Relaxed structures from a DFT study of Mg on Ga's site near the interface of amorphous HfO2 on amorphous InGa3Zn2O8

They can include metastable forms and reference structures, such as a clean host or a free molecule. Learned potentials proposed many of the starting structures, and made any amorphous part.

A periodic cell (Ga59Hf80In20MgO320Zn40, charge +1), relaxed in HSE06:
520
Lattice="11 11 0 -11 11 0 0 0 25.96" pbc="T T T"
O -4.801 8.351 0.011
O 6.3 8.394 0.001
Ga 0.895 4.94 0.116
Ga 0.871 15.721 0.091
O 0.05 11.936 0.166
O 0.66 1.396 0.411
Ga -9.247 9.326 0.554
Mg 1.823 9.599 0.619
O 4.579 10.994 0.625
O 4.506 5.748 0.709
O -6.776 10.987 0.661
O 4.481 16.734 0.745
O 3.47 8.434 0.846
O 0.456 19.04 0.832
O -0.72 5.952 0.92
O -7.601 8.446 0.901
Zn 4.824 12.893 0.882
O -0.764 16.764 0.885
Zn -6.28 12.902 0.954
In -1.177 2.504 1.131
O 0.244 8.397 1.088
In -1.342 13.375 1.107
O 0.557 11.134 1.234
O -3.401 9.937 1.289
O 7.666 10.045 1.326
O 1.786 5.582 1.622
O 1.798 16.45 1.575
O -3.855 5.818 1.7
Zn -3.807 11.825 1.725
Zn 7.375 11.922 1.651
O -3.834 16.828 1.69
Zn -4.031 7.959 1.801
Zn 7.033 7.974 1.771
In -1.356 9.792 1.787
In 9.751 9.805 1.819
O -9.996 10.353 1.938
Zn -5.347 15.581 2.038
Ga -6.569 9.768 2.083
Ga 4.335 9.828 2.055
O 3.267 13.11 2.148
O -4.836 13.63 2.141
Zn 5.69 15.589 2.098
Ga 0.46 6.832 2.248
Ga -9.604 12.281 2.162
O -7.866 13.037 2.189
Ga 0.502 17.706 2.203
O 0.618 13.794 2.346
O -2.037 18.779 2.329
O 0.59 3.049 2.436
In 3.458 6.77 2.358
O -2.148 7.774 2.433
O 6.149 13.451 2.362
In 3.448 17.744 2.442
O -2.132 3.755 2.539
O 9.374 11.886 2.481
Ga 1.69 12.166 2.483
Ga -2.117 16.606 2.499
Ga -2.16 5.647 2.562
O 2.524 10.307 2.563
O -1.834 11.827 2.553
O -2.049 14.703 2.567
Zn 2.579 14.885 2.578
Zn 2.573 3.857 2.697
O -5.835 8.067 2.885
O 5.065 8.153 2.917
O -5.279 11.032 2.998
O 1.699 18.794 3.106
O 1.73 7.763 3.206
O 5.388 10.912 3.243
O 4.175 4.93 3.349
O 4.212 15.865 3.363
O -0.447 5.825 3.529
O -7.713 10.163 3.466
O -0.397 16.712 3.473
Zn 4.643 12.712 3.593
Zn -3.482 13.89 3.57
Ga -9.527 9.604 3.71
Zn -6.978 12.011 3.702
Ga 1.348 9.468 3.831
Zn 7.718 13.832 3.756
Ga 0.109 14.956 3.774
Ga 0.124 4.103 3.909
O -0.586 9.602 3.863
O -0.725 20.611 3.957
O -9.855 11.748 4.08
O 1.149 11.683 4.211
O -2.834 6.005 4.343
O -2.789 17.016 4.282
In -1.997 7.923 4.525
Ga -4.304 10.621 4.479
Ga 6.65 10.598 4.505
In 10.068 11.747 4.509
In -0.955 11.785 4.535
O 1.855 15.183 4.468
In -1.989 18.945 4.481
O 1.852 4.298 4.578
Ga -5.593 7.845 4.729
Ga 5.396 7.83 4.727
O 7.059 8.844 4.652
O -3.94 8.86 4.71
O 7.975 11.931 4.91
O 3.422 17.828 4.88
O -0.832 2.979 5.024
O 3.491 6.892 4.951
O -2.998 11.865 5.013
O -0.765 13.92 5.016
O -4.388 14.545 5.08
O 6.586 14.539 5.106
Ga 3.387 15.979 5.137
Ga 3.433 5.048 5.153
O 3.769 13.034 5.229
O -7.338 12.976 5.269
Ga -3.758 16.166 5.544
Ga -3.816 5.167 5.59
O 1.682 9.278 5.632
O 1.575 20.236 5.557
O -5.13 6.414 5.739
O 5.931 6.416 5.721
O -5.203 11.206 5.976
In -9.108 12.243 6.009
In 2.019 12.28 6.016
O 5.894 11.204 6.062
Ga 2.722 18.967 6.118
Ga 2.792 7.972 6.221
Zn -5.938 13.903 6.16
O -6.472 8.652 6.327
Zn 5.068 13.949 6.291
O -1.25 7.896 6.441
O 4.584 8.681 6.38
O -1.291 18.878 6.433
O -0.214 0.299 6.542
O -0.243 11.275 6.573
Zn -0.002 20.29 6.68
Ga -0.581 3.386 6.801
O 4.066 4.521 6.825
Zn 0.046 9.306 6.756
Ga -3.629 12.029 6.785
Ga 7.456 12.082 6.783
Ga -0.531 14.385 6.777
O 4.001 15.533 6.844
Ga -6.309 10.331 7.119
Ga 4.761 10.347 7.185
O 1.019 2.614 7.31
O -0.463 5.13 7.296
O -3.052 5.169 7.289
O 1.083 13.62 7.282
O -0.439 16.128 7.269
O -3.041 16.166 7.265
Zn -5.352 7.225 7.432
Zn 5.69 7.188 7.427
O -8.017 10.974 7.365
O 3.054 11.02 7.403
O -1.928 2.292 7.567
Ga -1.876 6.605 7.622
O -4.689 13.307 7.569
O -1.881 13.343 7.587
O 6.333 13.308 7.606
Ga -1.871 17.591 7.61
O 2.023 18.419 7.72
O 2.017 7.413 7.761
O 8.31 10.728 7.79
O -2.734 10.76 7.833
O -3.588 7.637 8.212
O 7.418 7.625 8.24
Ga 9.916 11.608 8.201
Ga -1.125 11.661 8.192
Zn 0.91 5.863 8.322
Zn 0.921 16.875 8.291
O -5.252 10.358 8.601
In -3.307 3.599 8.701
O 0.439 9.774 8.686
O 5.794 10.38 8.678
In -3.298 14.588 8.673
O 0.378 20.801 8.657
Ga 4.211 4.661 8.763
Ga 4.176 15.676 8.794
O 4.543 6.644 8.89
O -6.465 6.662 8.902
Ga -3.563 9.39 8.869
Ga 7.461 9.386 8.875
Ga -8.826 10.329 8.894
Ga 2.212 10.338 8.916
Zn 1.77 2.65 9.012
Zn 1.765 13.645 9.017
O -7.239 13.873 9.146
O 3.764 13.869 9.147
O -0.799 6.883 9.215
Zn -5.546 12.554 9.187
Zn 5.473 12.554 9.222
O -0.802 17.874 9.206
Ga 2.854 7.377 9.481
O -4.981 15.625 9.543
O 5.997 15.634 9.545
Ga 2.84 18.388 9.451
O 2.374 5.451 9.615
O -7.564 9.176 9.573
O 3.469 9.169 9.573
O 2.373 16.455 9.604
Ga -0.267 8.68 10.037
O -9.061 11.772 9.958
O 1.945 11.779 9.972
O -1.107 11.972 10.029
O 9.901 11.979 10.026
Ga -0.28 19.673 10.017
O -2.047 9.293 10.131
O 8.952 9.3 10.14
O -3.829 13.051 10.092
O 7.182 13.056 10.114
In -4.686 6.623 10.205
In 6.321 6.618 10.209
O -2.129 4.153 10.448
O -2.134 15.148 10.448
O -4.575 8.82 10.478
O 6.433 8.797 10.5
O 1.347 7.817 10.625
O 1.33 18.819 10.602
Ga -1.444 5.861 10.689
Ga -6.141 9.881 10.653
Ga 4.885 9.882 10.671
Ga -1.446 16.854 10.681
O 1.129 3.137 10.757
O -6.187 11.7 10.76
O 4.818 11.704 10.791
O 1.113 14.145 10.75
Ga -2.697 11.935 11.017
Ga 8.317 11.93 11.019
Zn -10.52 11.437 11.132
Zn 0.473 11.445 11.133
O -2.861 6.841 11.171
In -7.703 12.987 11.206
In 3.3 12.991 11.212
O -2.852 17.838 11.183
Ga 1.849 4.791 11.416
Ga 1.836 15.792 11.416
Zn -3.757 14.475 11.565
Zn 7.266 14.471 11.585
O 3.538 4 11.705
O -0.02 5.316 11.691
Ga -3.046 8.801 11.681
Ga 7.956 8.789 11.693
O 3.531 15.012 11.69
O -0.026 16.322 11.698
O -5.922 6.666 11.872
O 5.077 6.655 11.874
O 0.096 9.597 11.857
O 0.096 20.593 11.854
In -0.703 3.143 12.043
In -0.72 14.146 12.046
O -3.3 10.68 12.209
O 7.698 10.676 12.204
O -6.479 9.368 12.367
O 4.526 9.366 12.382
Ga 4.724 5.041 12.544
Ga 1.14 8.03 12.508
O -2.639 13.099 12.504
O 8.382 13.091 12.506
Ga 4.717 16.052 12.533
Ga 1.136 19.029 12.497
O -0.008 1.282 12.812
O 2.115 6.308 12.832
O -0.013 12.293 12.816
O 2.11 17.317 12.825
O -8.187 11.944 12.926
O 2.804 11.936 12.92
O -4.762 15.122 12.986
O 6.225 15.119 12.967
Zn 5.692 8.049 13.186
Zn -5.309 8.059 13.18
O 1.274 3.705 13.334
O 1.281 14.715 13.331
O -0.406 7.396 13.402
O -3.401 8.233 13.364
O 7.599 8.233 13.38
O -0.403 18.402 13.415
Zn -0.612 10.418 13.468
Zn 10.396 10.411 13.469
Zn -7.539 10.215 13.615
Zn 3.457 10.217 13.622
O -1.289 4.202 13.81
O -1.285 15.197 13.825
Hf 0.262 5.515 13.873
Hf 0.258 16.518 13.879
Hf 1.557 1.923 14.11
O 2.113 8.61 14.061
Hf -3.577 11.805 14.097
Hf 7.424 11.791 14.084
Hf 1.567 12.932 14.106
O 2.108 19.615 14.056
O 4.308 5.233 14.388
O 4.309 16.24 14.378
Zn -2.087 7.431 14.522
Zn -2.072 18.455 14.542
Hf 3.188 6.918 14.713
O -2.066 10.685 14.734
O 8.94 10.678 14.727
O -5.266 13.033 14.722
O 5.742 13.016 14.704
Hf 3.184 17.922 14.71
O -6.08 7.945 14.96
O 4.931 7.927 14.971
Hf 5.759 15.011 15.033
O -10.451 10.822 15.063
O 0.549 10.802 15.053
Hf -5.24 15.022 15.057
O -4.877 10.624 15.264
O 6.14 10.603 15.259
O -2.521 13.133 15.348
O 8.471 13.127 15.33
O 1.673 5.668 15.37
O 1.667 16.679 15.372
O -7.693 10.574 15.514
O 3.306 10.572 15.526
O -7.985 13.43 15.504
O 3.041 13.428 15.486
O -3.647 5.047 15.576
O -0.91 5.942 15.613
O -3.654 16.056 15.619
O -0.91 16.943 15.627
O 0.376 2.228 15.752
Hf -1.843 4.072 15.811
O 0.411 13.198 15.761
Hf -1.847 15.083 15.826
Hf -9.42 9.46 16.147
Hf -1.044 11.85 16.11
Hf 9.942 11.854 16.104
Hf -6.41 11.99 16.105
Hf 4.626 11.967 16.108
O -3.053 7.876 16.151
Hf 1.582 9.462 16.152
O -3.022 18.882 16.174
Hf 6.184 8.848 16.419
Hf -4.836 8.863 16.418
O 2.712 7.673 16.601
O 2.709 18.684 16.596
O 0.005 8.108 16.696
O 0.001 19.116 16.722
O -5.589 14.96 17.044
O 5.433 14.966 17.014
O -0.028 4.141 17.072
Hf 0.695 6.21 17.075
Hf 1.852 13.992 17.142
O -0.03 15.107 17.07
Hf 0.686 17.202 17.089
Hf 1.822 3 17.151
O -5.514 7.199 17.543
O -0.869 10.378 17.486
O 10.096 10.397 17.512
O 5.504 7.182 17.562
O -5.081 12.216 17.611
O 5.994 12.212 17.588
O -2.538 4.307 17.716
Hf -1.86 8.504 17.713
O -2.542 15.257 17.74
Hf -4.13 5.649 17.778
Hf -4.136 16.602 17.824
Hf -1.856 19.489 17.765
O -1.47 1.875 17.864
O -6.057 9.714 17.922
O -3.506 9.712 17.871
O 4.946 9.719 17.88
O 7.495 9.681 17.903
O -8.836 10.105 17.879
O 2.144 10.074 17.91
O -1.457 12.806 17.898
O -7.525 12.884 17.89
O 3.54 12.87 17.859
O 2.183 4.832 18.024
O 2.191 15.831 18.001
Hf -7.326 8.086 18.432
Hf 3.716 8.076 18.423
O 1.026 1.785 18.558
O 1.109 12.781 18.553
O -2.736 6.875 18.672
O -2.754 17.828 18.708
Hf -5.75 13.845 18.808
Hf 5.322 13.85 18.766
Hf -0.931 3.694 18.906
O -0.22 5.802 18.926
Hf -0.923 14.614 18.915
O -0.237 16.739 18.922
O 1.687 7.525 18.987
O 1.65 18.5 18.984
Hf -4.634 10.932 19.183
Hf 6.447 10.946 19.198
Hf 10.092 11.475 19.232
Hf -0.963 11.366 19.267
Hf -8.354 11.505 19.318
Hf 2.717 11.505 19.284
O 6.103 15.787 19.39
O -0.849 8.501 19.529
O -4.896 15.735 19.451
O -0.87 19.394 19.568
O 3.848 6.442 19.666
O 3.839 17.466 19.654
O -4.118 13.091 19.797
O 6.953 13.121 19.784
Hf 1.787 5.638 19.929
O 4.684 11.94 19.941
Hf 1.791 16.606 19.909
O -6.409 11.948 19.992
O -7.774 9.415 20.092
O 3.308 9.424 20.073
O -10.234 10.771 20.147
O -2.697 10.8 20.106
O 8.401 10.815 20.114
O 0.769 10.812 20.209
O 0.733 3.925 20.342
O -2.115 4.587 20.268
O 0.759 14.869 20.317
O -2.114 15.486 20.304
Hf -1.535 6.57 20.444
O -1.085 13.035 20.439
O -6.84 14.462 20.435
O 4.208 14.46 20.374
O -1.15 2.128 20.458
Hf 1.01 8.792 20.463
Hf -1.53 17.463 20.458
Hf 0.948 19.763 20.516
O -4.937 9.747 20.894
O 6.187 9.728 20.882
O -8.684 12.617 21.138
O 2.454 12.559 21.098
Hf 4.777 16.341 21.133
Hf 4.723 5.34 21.197
O 0.421 6.876 21.281
O -3.008 7.699 21.294
Hf -3.458 14.28 21.269
Hf 7.663 14.283 21.259
O 0.404 17.751 21.276
O -2.882 18.667 21.378
Hf 0.64 13.21 21.462
Hf 0.531 2.328 21.563
O 2.672 16.584 21.725
O 2.651 5.671 21.765
Hf -3.027 9.641 21.786
Hf 8.145 9.624 21.792
O -4.319 4.939 21.937
Hf -6.678 9.033 21.866
Hf 4.417 9.087 21.851
Hf 4.299 13.042 21.928
O -0.671 20.466 21.945
O -5.733 7.181 22.009
O 5.279 7.202 22.03
O -0.886 9.433 21.966
Hf -6.829 13.013 21.991
O -4.386 15.93 21.997
O 2.293 8.53 22.127
O 2.262 19.406 22.143
O -1.844 5.797 22.468
O -6.829 10.953 22.523
O 4.366 11.004 22.481
O -4.827 13.161 22.5
O 6.303 13.198 22.494
O -1.874 16.648 22.576
O 4.329 15.027 22.828
O -2.224 2.863 22.922
Hf -3.78 6.688 22.937
O -2.343 13.738 22.882
O -6.798 14.979 22.89
Hf -3.77 17.684 22.976
Hf 1.616 17.72 23.049
O 0.502 3.528 23.144
Hf 1.661 6.888 23.075
O 0.561 14.315 23.108
O 0.46 11.83 23.171
O 0.406 0.97 23.264
O 7.098 8.767 23.422
O -3.929 8.719 23.455
O 8.725 10.709 23.496
O -2.514 10.829 23.456
Hf -0.55 10.204 23.7
Hf -1.3 4.468 23.845
Hf -1.25 15.187 23.791
Hf -0.278 21.131 23.763
O 3.346 12.86 23.872
O -6.806 8.9 24.022
O 4.222 9.021 24.03
O -7.866 12.707 24.039
O 0.329 19.143 23.974
O 0.49 8.446 24.164
O 3.114 6.406 24.388
Hf -3.926 13.197 24.39
Hf 7.215 13.28 24.378
O 3.063 17.257 24.409
O 0.316 5.925 24.481
O -5.227 5.96 24.458
O 5.79 5.968 24.47
Hf 4.119 10.991 24.518
O 0.286 16.692 24.48
Hf -7.136 10.846 24.551
Hf 1.264 2.231 24.677
O -2.498 6.722 24.728
O -5.023 11.328 24.685
O 6.243 11.385 24.655
Hf 1.411 12.902 24.654
Hf 4.122 15.407 24.713
Hf 4.158 4.528 24.765
O -2.639 17.815 24.78
O -2.962 4.073 24.951
O -9.166 10.263 24.95
O -2.897 14.932 25.009
Hf -3.64 9.92 25.124
Hf 7.526 9.894 25.106
O 2.198 10.995 25.18
Hf -6.435 7.404 25.337
Hf 4.615 7.523 25.337
Hf -0.79 7.474 25.438
O -1.586 9.413 25.412
O -5.579 14.036 25.391
O 5.507 14.054 25.433
Hf -0.826 18.293 25.371
O -0.31 3.592 25.536
O 2.34 3.876 25.45
O -0.241 14.278 25.514
O 2.352 14.654 25.482
O -1.388 20.413 25.526
Zn -3.775 5.592 25.778
Zn -3.742 16.485 25.769
O -2.909 12.314 25.928
O 8.296 12.496 25.931
